First-principles data

According to rev-vdW-DF2, the band of the skeletal bend at N bonded to two C and Ge (mixed with the Ge-N stretch of N bonded to two C and Ge; skeletal bend at Ge bonded to three Ge and N; one mode per cell) at the reacting site after the step Hf(NMe2)4 → Hf(NMe2)3* + NMe2* on bare Ge(100), with buckled dimers (p(2×2)) (1.3 nm² cell) (remark: the product may have lower forms) has a harmonic wavenumber of 333 1/cm. According to r2SCAN on HSE06 geometries, a S–Ge defect pair (SC–GeC) in C (space group Fd$\bar{3}$m) (charge -1, spin 1/2, about Cs symmetry, nucleus: C with 4 C at 1.53 to 1.55 Å, 2.36 Å from the atom with the most spin, mean of 2 alike) has a net spin within the atom's Voronoi cell of 0.017 electrons. At the r2SCAN+rVV10 level, Ga-substituted Pbca ZrO$_{2}$ (antipolar orthorhombic), Ga/(all cations) = 6.25%, compensating O vacancy site fraction = 1.56% (epitaxially strained to the (111) plane of the polar phase at +3% biaxial strain, in its own lowest-energy orientation, single Zr$_{30}$Ga$_{2}$O$_{63}$ SQS) shows a volume per cation of 34.59 Å^3 and an in-plane film stress, averaged over the two in-plane directions (tensile > 0) of 9.1 GPa. At the HSE06 on r2SCAN geometries level, an O atom (bonded to 4 Zn; 3.01 Å from the defect) at an O vacancy holding one H (charge -1; as H on metal; the missing O was bonded to 2 In and 2 Zn; nearest metals Zn at 1.9 Å, In at 1.9 Å, Zn at 2.4 Å, In at 2.6 Å and Zn at 3.0 Å) in amorphous In-Zn mixed oxide with a molar In-to-Zn ratio of 1:2 (remark: such values missed their lab check; a learned potential made the glass; it may ionize in a larger cell; metals trap two of the electrons, and in HSE06 such forms are almost never as stable as charge +1) shows a ¹⁷O C_Q of -3.85 MHz. According to r2SCAN+rVV10 on rescaled rev-vdW-DF2 geometries, Sn in place of one Ni atom 4.3 Å below the Al-terminated NiAl(100) surface (remark: the same calculation in rev-vdW-DF2 missed its lab check on pure metals; the clean slab may be magnetic) has a replacement energy of Ni by Sn, with α-Sn as the Sn source and ferromagnetic solid Ni as the Ni reservoir of 3.77 eV. According to LAK on r2SCAN geometries, a Ga atom (bonded to 4 O; 2.08 Å from the defect) at an O vacancy (charge +2; the missing O was bonded to 2 In and 1 Ga; nearest metals Ga at 2.1 Å, In at 2.3 Å, In at 3.2 Å, In at 3.2 Å and Zn at 4.0 Å) in underdense amorphous InGaZnO$_{4}$ of density 4.75 g/cm³ (remark: such values missed their lab check; a learned potential made the glass; includes a lasting rearrangement of the glass) has a C_Q(⁷¹Ga) of 22.9 MHz. According to DFT (r2SCAN), an O atom (bonded to 2 Ga and 1 Zn at 1.83 to 2.01 Å) in amorphous Ga-Zn mixed oxide with a molar Ga-to-Zn ratio of 5:1 (pristine, quenched model 3) (remark: such values missed their lab check; a learned potential made the glass) has a ¹⁷O C_Q of 4.51 MHz and an electric field gradient asymmetry parameter of 0.81. At the DD-PBE0 on HSE06 geometries level, a Si–Ga defect pair (SiHf–GaHf) in HfZrO$_{4}$ (space group Pc) (polar orthorhombic phase, Hf and Zr in alternate (001) planes, charge 0, spin 1/2, about C1 symmetry, nucleus: O with 1 Si at 1.91 Å, 1 Hf at 2.10 Å, 1 O at 2.17 Å and 1 Zr at 2.23 Å, 2.17 Å from the atom with the most spin) (remark: a lower, rearranged state exists) shows an isotropic part of the ¹⁷O hyperfine tensor of -59.5 MHz, an anisotropic ¹⁷O hyperfine coupling constant b (A∥ = a + 2b) of -46.5 MHz, an electric quadrupole interaction constant eQV_zz/h of O-17 of -3.36 MHz and a net spin within the atom's Voronoi cell of 0.277 electrons.